formula; case; theory; remark; relaxation energy in charge state 0, from the equilibrium geometry of charge state -1 [eV]; S (q = 0, from the q = -1 geometry); effective phonon frequency ħΩ for charge state 0 in the 0/-1 configuration coordinate diagram [meV]; relaxation energy in charge state -1, from the equilibrium geometry of charge state 0 [eV]; S (q = -1, from the q = 0 geometry); effective phonon frequency ħΩ for charge state -1 in the 0/-1 configuration coordinate diagram [meV]
baddeleyite-type HfO2; substitutional As on the O site (As_O), O site type: 3 × Hf at mean 2.08 Å, spin polarization 1 μB at q = 0 and 0 μB at q = -1; DFT-HSE06; "one charge is never the lowest (negative U); such values missed their lab check"; 0.93; 25; 30; 0.96; 25; 31